{"formula": "TaB2", "sg": "P6/mmm", "case": "C trapped at a vacancy of B", "xc": "r2SCAN", "remark": "not checked against measurements; the real crystal is probably full of vacancies, unlike this ideal one", "log₁₀ c_v for 50% C trapping at 100 °C (c_v in vacancies per host atom)": -30.7, "log₁₀ c_v for 50% C trapping at 400 °C (c_v in vacancies per host atom)": -17.1, "log₁₀ c_v for 50% C trapping at 800 °C (c_v in vacancies per host atom)": -10.8}
{"formula": "NbAl₃", "sg": "I4/mmm", "case": "Sb diffusion by exchange with a vacancy, occupying the Al lattice site, associated with a missing Al atom", "xc": "PBEsol on r²SCAN geometries", "remark": "not checked against measurements; activation energies built on it missed their lab check", "migration barrier within the (001) plane [eV]": 1.04, "upper bound on the 3D migration barrier [eV]": 1.95, "highest transition-state energy among the impurity hops, referenced to the ground-state impurity–vacancy complex [eV]": 1.03}
{"formula": "C diffusion along the Σ17 (530)[001] symmetric tilt grain boundary in bcc Mo", "xc": "r2SCAN", "remark": "this method missed its lab check", "E_a along [001], with any defect formation energy included [eV]": 1.90, "E_a along [3-50], with any defect formation energy included [eV]": 1.90, "activation energy in the easiest direction minus the bulk value [eV]": 0.59, "lowest grain-boundary diffusion activation energy relative to bulk, including the segregation energy [eV]": -1.68}
{"formula": "amorphous phase of In-Ga-Zn-O with 2:1:3 cation stoichiometry", "case": "Zn atom (bonded to 4 O; 3.88 Å from the defect) at interstitial H (charge -1; as H on metal; nearest metals Zn at 1.7 Å, Zn at 1.7 Å, Zn at 2.5 Å, Zn at 2.7 Å and In at 3.0 Å)", "xc": "LAK on r²SCAN geometries", "remark": "such values missed their lab check; a learned potential made the glass; usually not the lowest form at this charge; includes a lasting rearrangement of the glass", "QCC C_Q for Zn-67 [MHz]": 20.5}
{"formula": "SiC", "sg": "F-43m", "case": "Ti on Si's site at the C core of the 30° Shockley partial, Burgers vector 1/6⟨112⟩, line along ⟨110⟩, glide plane (111), core structure: glide set, with its core atoms paired along the line, one defect per 12.3 Å of line", "xc": "HSE06 on r²SCAN geometries", "remark": "the same calculation in r2SCAN missed its lab check in Si", "segregation energy to the dislocation for charge state 0, sign chosen so that positive means attraction [eV]": 0.75}
{"formula": "TiN", "sg": "Fm-3m", "case": "ordered alloy with chromium at a site fraction x = 1/8 on the titanium sublattice, neutral Ti7CrN8 cell of symmetry Fm-3m, in tension along [100], other stresses relaxed", "xc": "r2SCAN", "remark": "the structure may change to another form before the highest stress; the magnetic moment jumps along the path", "true tensile stress at 7.5% strain [GPa]": 24.6, "true tensile stress at 10% strain [GPa]": 24.5, "true tensile stress at 12.5% strain [GPa]": 26.7, "true tensile stress at 15% strain [GPa]": 28.1, "true tensile stress at 17.5% strain [GPa]": 28.7, "true tensile stress at 20% strain [GPa]": 28.8}
{"formula": "β-Si₃N₄", "case": "Si-site Pd (Pd(Si)), charge -2, spin 1, about Cs symmetry, nucleus: N with 2 Si at 1.66 Å and 1 Pd at 2.05 Å, 2.05 Å from the atom with the most spin", "xc": "HSE06", "¹⁴N A-tensor eigenvalue of smallest magnitude [MHz]": 17.9, "nitrogen-14 hyperfine interaction tensor eigenvalue with the middle absolute value [MHz]": 20.2, "largest-magnitude principal value of the ¹⁴N hyperfine tensor [MHz]": 28.3, "part of the ¹⁴N hyperfine constant a_iso due to core-electron spin polarization [MHz]": -3.51}
{"formula": "InAlP2", "sg": "P-4m2", "case": "interstitial Li", "xc": "r²SCAN with HSE06 band edges", "remark": "a lower state may be missing", "maximum stable charge state [e]": 1, "q_min (lowest stable charge state) [e]": 0.00}
{"formula": "silicon-doped P6₃mc InN with 1.39% substitution on the indium sublattice (4.5×10²⁰ dopant atoms/cm³)", "case": "neutral dopants on a regular lattice, r2SCAN cell of the dopant-free crystal, SOC off", "xc": "TASK on r²SCAN geometries", "remark": "the same calculation in HSE06 missed its lab check", "theoretical change in E_g with doping (host-like valence edge to host-like conduction edge) [eV]": -0.009}
{"formula": "surface-hydroxylated m-ZrO₂(-111) (4.5 OH_br/nm²)", "case": "Al atom (bonded to O and 2 C, and to O of the surface) of intact adsorbed AlMe2(OiPr), surface coverage 0.75 nm⁻²", "xc": "r²SCAN ΔSCF on r²SCAN+rVV10 geometries", "remark": "not checked against measurements; a bond of the surface opens", "Al 2p3/2 BE shift from Al coordinated to O and 2 C in dimethylaluminum isopropoxide (DMAI) vapor [eV]": -1.59, "initial-state part of the Al 2p3/2 shift (relative to Al bonded to O and 2 C in gaseous AlMe2(OiPr)) [eV]": -0.33, "ΔE_FS, final-state contribution to the Al 2p3/2 BE shift relative to Al bonded to O and 2 C in gaseous DMAI [eV]": -1.26}
{"formula": "gas-phase reaction HfCl₃F + HF → HfCl₂F₂ + HCl", "xc": "ωB97X-D3(BJ)", "activation entropy ΔS‡ at 298 K and 1 bar for the singlet pathway from isolated reactants [J/(mol K)]": -138.4, "zero-point energy correction to the activation enthalpy from separated reactants (singlet pathway) [kJ/mol]": -3.5}
{"formula": "As at the coincidence interface of Cu(111) with N-terminated TiN(111)", "case": "substituting for Cu 0.8 Å from the interface plane, one solute atom per 0.66 nm², matched at 4:3 surface cells, rotated by 30°, TiN strained by -2.4% and -2.4%", "xc": "r2SCAN", "remark": "not checked against measurements; an idealized interface, with no sites tried inside the TiN", "ΔE_seg (bulk Cu substitutional reference, negative = exothermic segregation) [eV]": 0.71}
{"formula": "Ag", "sg": "Fm-3m", "case": "Al migration by the vacancy mechanism, path: the lowest for long-range travel, on Ag's site, paired with a vacancy of Ag", "xc": "r2SCAN", "remark": "a rival form or path lies close; the same calculation in PBEsol missed its lab check", "migration volume ΔV_m = ∂E_m/∂P [Å³]": 2.6, "dE_m/dε for in-plane biaxial strain, (111) plane (ε > 0 in tension, min. over orientations) [meV/%]": -21, "biaxial strain sensitivity of the activation energy for migration, (111) plane, tension positive, signed maximum over orientations [meV/%]": -9, "smallest signed change in migration barrier per unit tensile strain over all orientations, uniaxial stress along [100] [meV/%]": -45, "largest (most positive) strain coefficient of the migration energy among orientations, under uniaxial tension along [100] [meV/%]": 19}
{"formula": "substrate-free ultrathin film of anatase-type TiO₂ (parent space group I41/amd, (101) orientation, 6 cation layers)", "case": "2x1 cell, bare film, Y-doped at 1 Ti sites with 1 interstitial H, cell area 39 Å², dopants in the central layers", "xc": "one-shot HSE06 on r²SCAN+rVV10 orbitals and geometries", "remark": "not checked against measurements; one-shot gaps come out too wide in this compound; the k-mesh can miss a band edge", "electron affinity E_ea of the termination with the higher vacuum energy [eV]": 4.17, "E_vac − E_CBM on the side where the vacuum level is lower [eV]": 4.04, "theoretical bandgap (counting any surface states) [eV]": 4.2}
{"formula": "the gas-phase ligand exchange WBr5 + SiH2Cl2 → WHBr4 + SiHBrCl2", "xc": "transition-state theory with Eckart tunneling on ωB97M-V//ωB97X-D3(BJ)", "remark": "not checked against measurements; strong spin-orbit coupling is left out", "log₁₀[k_∞(100 °C)/(cm³ molec⁻¹ s⁻¹)]": -23.4, "log₁₀[k_∞(200 °C)/(cm³ molec⁻¹ s⁻¹)]": -21.8, "log₁₀[k_∞(300 °C)/(cm³ molec⁻¹ s⁻¹)]": -20.8, "log₁₀[k_∞(400 °C)/(cm³ molec⁻¹ s⁻¹)]": -20.0}
{"formula": "reaction ScCp2Cl(g) + 10 SiHCl3(g) → ScSi(s) + 6 SiCl4(g) + 3 SiCl2(g) + 5 C2H2(g) + 9/2 H2(g) + HCl(g)", "xc": "r²SCAN+rVV10//rev-vdW-DF2", "remark": "this method missed its lab check, putting depositions too far uphill", "reaction energy from total electronic energies [eV]": 19.43, "Gibbs free energy change at 200 °C for gaseous reactants and products each at 1 bar [eV]": 12.99, "Gibbs free energy change at 300 °C for gaseous reactants and products each at 1 bar [eV]": 11.82, "Gibbs free energy change at 400 °C for gaseous reactants and products each at 1 bar [eV]": 10.64}
{"formula": "N₂H₄ on the (111) face of rhodium precovered by N,N′-dimethylacetamidinate at 2.5 per nm²", "case": "1.57 nm² cell, Me-amd: N,N'-dimethylacetamidinate", "xc": "rev-vdW-DF2", "remark": "this method missed its lab check on clean surfaces; the clean surface's cell may differ in width", "E_ads − E_ads(clean surface), positive if weaker [eV]": 0.28}
{"formula": "clean AlAs(110)", "case": "reaction P2(g) → P2* (adsorption of a growth species), 1.36 nm² cell", "xc": "r²SCAN+rVV10", "remark": "not checked against measurements", "adsorption energy (negative if bound) [eV]": -1.20}
{"formula": "MnCl₂(10-14)", "case": "top Mn atom (originally bonded to 5 Cl) carrying 2 PF3, lateral cell area of 1.58 nm²", "xc": "r²SCAN+rVV10", "remark": "a state may be metastable", "net Bader charge on the Mn atom [e]": 1.36, "total Bader charge on the ligands [e]": 0.02, "outward atomic displacement of Mn [angstrom]": 0.59, "minimum bond length of the Mn atom to the surface [angstrom]": 2.49, "number of surface bonds retained by the Mn atom": 4}
{"formula": "N_O point defect close to the interface of amorphous HfO₂ on amorphous InGaZn₄O₇", "case": "a-InGaZn₄O₇ side, 4.0 Å from interface 2, local coordination 1 Ga + 2 Zn", "xc": "r2SCAN", "remark": "one site in one model; a metastable level in HSE06; the glass itself may hold the carrier; the same calculation in HSE06 missed its lab check", "+1/0 trap level above the valence band edge of amorphous InGaZn₄O₇ [eV]": 0.76}
{"formula": "amorphous In-Ga-Zn oxide (In:Ga:Zn = 1:3:6)", "case": "Zn atom (with a share of the trapped electrons; neighbours O at 1.94, 1.94 and 2.37 Å; nearest metal Ga at 2.36 Å; 1.82 Å from the defect) at an O vacancy with one H 4.0 Å away (charge -1; as H on metal; the missing O was bonded to 2 Ga and 2 Zn; the metals nearest to the vacant site are Ga at 1.3 Å, Zn at 1.8 Å, Zn at 2.0 Å, Zn at 3.1 Å and Ga at 3.6 Å)", "xc": "HSE06 on r²SCAN geometries", "remark": "such values missed their lab check; a learned potential made the glass; metals trap two of the electrons, and in HSE06 such forms are almost never as stable as charge +1; includes a lasting rearrangement of the glass", "QCC C_Q for Zn-67 [MHz]": 39.9, "EFG asymmetry parameter η": 0.67}
{"formula": "vapor-phase conversion of WO(CH₃)₃F and Al(CH₃)₃ into WO(CH₃)₄ and Al(CH₃)₂F by exchange of ligands", "xc": "ωB97X-D3(BJ)", "ΔS of reaction at 1 bar and 298 K [J/(mol K)]": -4.7, "ΔZPE_rxn [kJ/mol]": 1.7}
{"formula": "initially bare Au(111), after adsorbing 20.6 F per nm²", "case": "reaction HF(g) → F(surface) + 1/2 H2(g), 0.87 nm² cell", "xc": "r²SCAN+rVV10", "remark": "this method missed its lab check; a rebuilt layer, which a real surface needn't reach", "average reaction energy from zero to this coverage [eV]": 1.10}
{"formula": "SiGe:V (F-43m, [V] = 1.5×10²¹ cm⁻³, 6.25% of the Si sublattice)", "case": "ordered alloy, periodically repeated neutral dopants, lattice constants fixed at the undoped r2SCAN values, no SOC", "xc": "TASK on r²SCAN geometries", "remark": "not checked against measurements", "M_tot per dopant [μ_B]": 2.78, "local magnetic moment of V [μ_B]": 2.52, "magnetization on the sites adjacent to V [μ_B]": -0.16}
{"formula": "H₂* → 2 H* on C₂H₅-precovered Ru(0001) (5.9 C₂H₅/nm²)", "case": "simulation cell of 1.02 nm² in the surface plane", "xc": "rev-vdW-DF2", "remark": "this method missed its lab check on clean surfaces' barriers; any barrier to entering the layer is left out; no saddle, as the path falls straight to the products; the top lies below the separated reactants or products", "highest energy on the proposed pathway, relative to the vapour-phase reactant [eV]": -0.11}
{"formula": "Ru₂Al₃", "sg": "I4/mmm", "case": "Os₂Al₃-type, (010)[100] shear, other stress components relaxed", "xc": "PBEsol", "Cauchy shear stress at 1.4% shear strain [GPa]": 1.87, "Cauchy shear stress at 3.5% shear strain [GPa]": 4.65, "Cauchy shear stress at 7% shear strain [GPa]": 9.05, "Cauchy shear stress at 10.5% shear strain [GPa]": 13.0, "Cauchy shear stress at 14% shear strain [GPa]": 16.4, "Cauchy shear stress at 17.5% shear strain [GPa]": 19.4}
{"formula": "diamond cubic Si", "case": "defect pair of a substitutional Pt impurity and a substitutional As impurity (Pt(Si)–As(Si)), net spin moment: 0 μB for charge +1, 1 μB for charge 0", "xc": "r2SCAN", "remark": "such values missed their lab check", "Franck–Condon shift d_FC in charge state +1, from the geometry of charge state 0 [eV]": 0.10, "S_HR in charge state +1, from the geometry of charge state 0": 5.2, "effective vibrational quantum ħΩ at charge +1 along the generalized coordinate Q between charge states +1 and 0 [meV]": 20, "Franck–Condon shift d_FC in charge state 0, from the geometry of charge state +1 [eV]": 0.08, "S_HR in charge state 0, from the geometry of charge state +1": 4.0, "effective vibrational quantum ħΩ at charge 0 along the generalized coordinate Q between charge states +1 and 0 [meV]": 20}
{"formula": "Mo-site Si paired with a neighbouring S vacancy in free-standing ML 2H-MoS₂", "xc": "rev-vdW-DF2", "remark": "such values missed their lab check", "(+1/0) defect level above the top of the valence band [eV]": 0.04, "(+1/0) defect level below the bottom of the conduction band [eV]": 1.69, "ε(+1/0) vs. vacuum [eV]": -6.12, "(0/−1) defect level above the top of the valence band [eV]": 1.30, "(0/−1) defect level below the bottom of the conduction band [eV]": 0.43, "ε(0/-1) vs. vacuum [eV]": -4.86}
{"formula": "N3≡Ga• + CH₃ near the polar-face Si₃N₄/GaN interface", "case": "0.6 Å inside GaN from interface 1, Si₃N₄/GaN on the (0001) Ga face", "xc": "TASK", "remark": "one site in one model; a metastable level in HSE06; the glass itself may hold the carrier; a lower structure may be missing; the carrier is trapped on other atoms nearby; its depth differs with its charge; the same calculation in HSE06 missed its lab check", "+1/0 trap level above the GaN valence band edge [eV]": 0.15}
{"formula": "GaN in the NaCl (B1) structure containing 4.17% lithium and 8.33% titanium on the metal sites", "case": "relaxed lattice parameters and positions (zero stress), one Ga₄₂Ti₄Li₂N₄₈ SQS, no configurational averaging", "xc": "r²SCAN+rVV10", "remark": "this method missed its lab check", "energy above the wurtzite phase [meV per formula unit]": 693.1}
{"formula": "atomic H adsorbed on Al-terminated Al3Ta(110) precovered with 2.9 I per nm²", "case": "1.4 nm² cell", "xc": "r²SCAN+rVV10//rev-vdW-DF2", "remark": "the same calculation in rev-vdW-DF2 missed its lab check on clean surfaces", "formation energy with H₂(g) as the reference state [eV]": -0.34, "E_ads − E_ads(clean surface), positive if weaker [eV]": -0.39}
{"formula": "silanol-terminated SiO₂ (α-cristobalite, (101) face) with 4.9 single ≡Si–OH sites per nm²", "case": "C atom (in a molecule with no bond to the surface; bonded to H, 2 C and Zr; one of 5 alike) of intact adsorbed ZrCp(NMe2)3, surface coverage 0.61 nm⁻²", "xc": "r²SCAN+rVV10", "remark": "at best metastable, as a reacted form is lower", "C-H bond distance [angstrom]": 1.08, "length of the shortest carbon–carbon bond [angstrom]": 1.41, "longest C–C bond length [angstrom]": 1.42, "C-Zr bond distance [angstrom]": 2.51, "vertical offset Δz from the highest non-H atom of the pre-adsorption surface [angstrom]": 2.1}